[r²SCAN+rVV10] (101) surface of α-cristobalite SiO2 with a single-silanol density of 4.9 nm⁻², O atom (in C2H7O3Si; bonded to C and Si; one of 2 alike) of the adsorbed product of the step O-Si(nPr)(OMe)2* + H2O → O-Si(OH)(OMe)2* + C3H8 (earlier: Si(nPr)(OMe)3 binds at O-H and loses OMe as MeOH), 0.61 nm⁻² coverage (remark: the product may have lower forms): oxygen–carbon bond length = 1.43 Å, oxygen–silicon bond length = 1.61 Å, height above the topmost non-hydrogen atom of the adsorbate-free surface = 2.2 Å